Simulation summary

We ran r²SCAN on an oxygen vacancy in a stack of a-HfO2 between two TiN(001) electrodes (6.2 angstrom from the electrode's outer atomic plane at interface no. 1, inside non-crystalline HfO2, bonding partners 3 Hf, 8.6×10¹³ per square centimetre) (remark: one site in one model; includes a wider rearrangement of the stack; a lone defect's would differ; not checked against measurements) and found that its formation energy at the electrode's Fermi level (against O2 molecules) is 6.02 eV, its scavenging energy to move this site's O into the electrode (negative if favourable) (between the electrode's inner atoms) is 7.61 eV, its scavenging energy to move this site's O into the electrode (negative if favourable) (in a vacancy of N that the electrode already has) is 1.39 eV and its energy to move this site's O to the nearer interface (negative if favourable) is 1.85 eV.